First-principles data

Within r2SCAN, B replacing Al next to a vacancy on the Al sublattice in wurtzite AlN (P6<sub>3</sub>mc) (charge state -3) is found to have a Bader charge on a single N atom at 3.2 Å from the defect centre of -2.32 e, a Bader charge on a single Al atom at 3.4 Å from the defect centre of 2.39 e, a Bader charge on a single N atom at 3.5 Å from the defect centre of -2.33 e, an average Bader charge of 4 Al atoms 4.0 Å from the defect center of 2.39 e and an average Bader charge of 2 Al atoms 4.1 Å from the defect center of 2.39 e. Within r²SCAN on r²SCAN+rVV10 geometries, an N atom (in C9H24N3Zr; bonded to 2 C and Zr; N-C 1.44 to 1.45 Å, N-Zr 2.04 Å) of reacted Zr(NEtMe)4 (split into C9H24N3Zr (on O and Si) and C3H8N (on Si)) on dehydrated amorphous SiO<sub>2</sub> surface exposing strained silicon atoms and bearing 1.4 free OH groups per square nanometer (at a coverage of 0.69/nm²) (remark: one small patch, and a learned potential made the glass; the surface is metastable, as it has a lower form; other products may be lower) is found to have a Q<sub>Bader</sub> of N (ground state) of -1.32 e, a Bader charge of N with the core hole (hole charge included) of -1.22 e and an increase in the adsorbate's Bader electron population with the core hole (an overestimate of the charge transfer) of 0.17. Within r2SCAN, C replacing Si next to Ge replacing Si in beta-N<sub>4</sub>Si<sub>3</sub> (P6<sub>3</sub>/m) (charge -2, atom: N with 1 C at 1.48 Å, 1 Si at 1.72 Å and 1 Ge at 1.86 Å, 1.5 Å from the defect) is found to have a QTAIM atomic charge of N in the ground state of -1.69 e and a N Bader charge variation ΔQ with respect to the perfect lattice of 0.64 e.